Simulation summary

Formula	Space group	Case	Functional	Result
As1 In3 P1 Sb1	P3m1, trigonal	-	PBE0	calculated VBM–CBM gap 0.4 eV
ordered Si2.5Ge0.5C2	I-4, tetragonal	-	GGA-PBEsol	harmonic average of the effective mass of holes over crystal directions 0.628 mₑ
Ge1 Hf1 O6 Zn2	R3, rhombohedral	+1.6% (0001) biaxial strain, out-of-plane dimension fixed	GGA-PBEsol	mean NN distance 1.969 Å; distance from zinc to the closest atom in its first coordination shell 2.012 Å; longest center-to-vertex distance in the Zn coordination polyhedron 2.261 Å
Ni3Cu3Sn2	R3m	-	PET-OMat-S (machine-learned potential)	elastic stiffness constant C11 214.6 GPa; elastic stiffness constant C12 113.8 GPa; elastic stiffness constant C13 87.65 GPa; elastic stiffness constant C33 238.9 GPa; elastic stiffness constant C44 24.54 GPa